Computed values

| Crystal | Symmetry | System | Theory | Remark | Valence band maximum below the vacuum level [eV] |
|---|---|---|---|---|---|
| Zr2TiS6 | - | neutral vacancy on the S sublattice (VS) (next to 2 Ti and 1 Zr) in a sheet, calculated in a cell of 27 atoms | HSE | doubtful: the cells may be in different spin or electronic states, so their differences needn't come from the stated change | 5.51 |
| InSbSe | #8 | isolated sheet, 1 monolayer | r2SCAN+rVV10 | doubtful | 5.44 |
| InGa2As2Sb | #44 | (100) facet, thickness t = 4.2 Å | HSE03 | - | 5.33 |
| lithium azide (LiN3) | - | (010) facet, thickness t = 11.5 Å | HISS | - | 7.08 |
| Rb2NaMnH6 | #164 | (11-20) facet, thickness t = 11.9 Å | revTPSS | - | 1.93 |
| SrPSe3 | #14 | (100) facet, thickness t = 11.5 Å | HSE12 | - | 6.11 |
| Rb2LiRhH6 | #164 | (11-20) facet, thickness t = 11.8 Å | r²SCAN | - | 4.38 |
| LaSeCl | #62 | (100) facet, thickness t = 18.8 Å | r²SCAN | - | 6.00 |
| MgCd4S3Te2 | #119 | (100) facet, thickness t = 8.6 Å | r²SCAN | - | 5.69 |
| Mo2SSe2Te | #8 | isolated sheet, 4-layer-thick film | HISS | doubtful | 5.18 |
| Sb2Te5 | - | neutral Sb-on-Te antisite (4-fold site) in a sheet, 35-atom cell | HISS | - | 5.53 |
| NaO2Cl | #15 | (001) facet, thickness t = 11.4 Å | r²SCAN | - | 5.25 |
| MgHgTe2 | #156 | (11-20) facet, thickness t = 9.2 Å | GGA-PBEsol | - | 5.46 |
| Mg3S2Se | #71 | (010) facet, thickness t = 7.9 Å | TASK | - | 5.07 |
| Rb2TiCl4Br2 | #139 | (101) facet, thickness t = 11.7 Å | r2SCAN+D3(BJ) | - | 6.63 |
| Zn3S2Te | #156 | (11-20) facet, thickness t = 7.9 Å | HISS | - | 6.31 |
| Sr2Cu2HfSe5 | #12 | (010) facet, thickness t = 4.0 Å | r²SCAN | - | 5.22 |
| Sr4CaO5 | #87 | (001) facet, thickness t = 10.1 Å | HSE | - | 4.44 |
| HgGeSe | #11 | (100) facet, thickness t = 7.9 Å | HSE | - | 4.78 |
| Bi2Sb2S3Te3 | P2/m | sheet, 1 layer | r2SCAN+D4 | - | 5.21 |
| Lu2ZrO5 | - | (001) film, about 11 Å thick (on the ordered crystal's own axes), with Y for the outermost Lu | vdW-DF2 | - | 4.67 |
| MgHg3SeTe3 | #160 | (11-20) facet, thickness t = 6.8 Å | GGA-PBEsol | - | 5.15 |
| NaCaClBr2 | #63 | (100) facet, thickness t = 6.2 Å | r²SCAN | - | 5.94 |
| MgPtO3 | #161 | (11-20) facet, thickness t = 7.7 Å | BEEF-vdW | - | 6.37 |